Computed values

At the r²SCAN level, ZrHf3 (No. 187) shows a resistivity times mean free path, ρλ (in the basal plane) of 14.94 10⁻¹⁶ Ω m² and a resistivity times mean free path, ρλ (along c) of 16.55 10⁻¹⁶ Ω m².
At the PBEsol level, Cu2Y2Te (No. 187) shows a resistivity times mean free path, ρλ (in the basal plane) of 14.80 10⁻¹⁶ Ω m², a resistivity times mean free path, ρλ (along c) of 35.56 10⁻¹⁶ Ω m², a Poisson's ratio (Hill average) of 0.370, a longitudinal speed of sound in a polycrystal of 4.100 km/s, a transverse speed of sound in a polycrystal of 1.863 km/s and an elastic Debye temperature of 221.9 K.
According to PBEsol, W3Mo (No. 123) has a resistivity times mean free path, ρλ (in the basal plane) of 8.232 10⁻¹⁶ Ω m² and a resistivity times mean free path, ρλ (along c) of 8.367 10⁻¹⁶ Ω m².
According to PBEsol, BaAgSn (P63/mmc) has a resistivity times mean free path, ρλ (in the basal plane) of 11.83 10⁻¹⁶ Ω m², a resistivity times mean free path, ρλ (along c) of 30.64 10⁻¹⁶ Ω m², a Poisson's ratio (Hill average) of 0.338, a longitudinal speed of sound in a polycrystal of 3.058 km/s, a transverse speed of sound in a polycrystal of 1.511 km/s and an elastic Debye temperature of 160.2 K.
According to PBEsol, GaIn2La3 (No. 164) has a resistivity times mean free path, ρλ (in the basal plane) of 28.65 10⁻¹⁶ Ω m², a resistivity times mean free path, ρλ (along c) of 28.48 10⁻¹⁶ Ω m², a Poisson's ratio (Hill average) of 0.317, a longitudinal speed of sound in a polycrystal of 3.505 km/s, a transverse speed of sound in a polycrystal of 1.814 km/s and an elastic Debye temperature of 198.4 K.
At the r²SCAN level, Cu2AgNi (No. 119) shows a resistivity times mean free path, ρλ (in the basal plane) of 8.929 10⁻¹⁶ Ω m² and a resistivity times mean free path, ρλ (along c) of 8.021 10⁻¹⁶ Ω m².
According to PBEsol, GaY3 (No. 123) has a resistivity times mean free path, ρλ (in the basal plane) of 15.80 10⁻¹⁶ Ω m² and a resistivity times mean free path, ρλ (along c) of 11.40 10⁻¹⁶ Ω m².
At the r²SCAN level, AlNiPtLa (No. 160) shows a resistivity times mean free path, ρλ (in the basal plane) of 10.62 10⁻¹⁶ Ω m² and a resistivity times mean free path, ρλ (along c) of 16.19 10⁻¹⁶ Ω m².
According to r²SCAN, NiAs-type NbS (started as NiAs type) has a resistivity times mean free path, ρλ (in the basal plane) of 7.521 10⁻¹⁶ Ω m² and a resistivity times mean free path, ρλ (along c) of 8.729 10⁻¹⁶ Ω m².
According to PBEsol, InAu2Al (P4/mmm) has a resistivity times mean free path, ρλ (in the basal plane) of 8.251 10⁻¹⁶ Ω m² and a resistivity times mean free path, ρλ (along c) of 6.961 10⁻¹⁶ Ω m².
According to PBEsol, AlIn2Zr (No. 139) (on the lattice of ZrIn2Ga) has a resistivity times mean free path, ρλ (in the basal plane) of 17.59 10⁻¹⁶ Ω m² and a resistivity times mean free path, ρλ (along c) of 18.87 10⁻¹⁶ Ω m².
According to r²SCAN, TiSn2 (I4/mmm) has a resistivity times mean free path, ρλ (in the basal plane) of 9.099 10⁻¹⁶ Ω m² and a resistivity times mean free path, ρλ (along c) of 9.751 10⁻¹⁶ Ω m².
According to PBEsol, LiAuSrSi2 (No. 119) has a resistivity times mean free path, ρλ (in the basal plane) of 17.50 10⁻¹⁶ Ω m², a resistivity times mean free path, ρλ (along c) of 13.13 10⁻¹⁶ Ω m², a Poisson's ratio (Hill average) of 0.225, a longitudinal speed of sound in a polycrystal of 4.779 km/s, a transverse speed of sound in a polycrystal of 2.846 km/s and an elastic Debye temperature of 352.4 K.
According to PBEsol, PtCoCa2N (No. 123) has a resistivity times mean free path, ρλ (in the basal plane) of 64.64 10⁻¹⁶ Ω m², a resistivity times mean free path, ρλ (along c) of 7.126 10⁻¹⁶ Ω m², a Poisson's ratio (Hill average) of 0.298, a longitudinal speed of sound in a polycrystal of 4.807 km/s, a transverse speed of sound in a polycrystal of 2.580 km/s and an elastic Debye temperature of 334.9 K.
At the r²SCAN level, Cu2RuW (No. 139) shows a resistivity times mean free path, ρλ (in the basal plane) of 7.211 10⁻¹⁶ Ω m² and a resistivity times mean free path, ρλ (along c) of 19.88 10⁻¹⁶ Ω m².
According to r²SCAN, InPd (No. 166) has a resistivity times mean free path, ρλ (in the basal plane) of 11.64 10⁻¹⁶ Ω m², a resistivity times mean free path, ρλ (along c) of 7.811 10⁻¹⁶ Ω m² and an energy relative to the P213 structure of 146.8 meV/atom.